Zn<sub>2</sub>Pt<sub>3</sub>NiLa<sub>4</sub> (#8) by DFT (PBEsol) => formation energy from the elements -0.8 eV per atom
Cu3Ti (Fm-3m) by MS2 (remark: doubtful: it includes the strain energy of another functional's geometry) => formation energy from the elements -0.1 eV per atom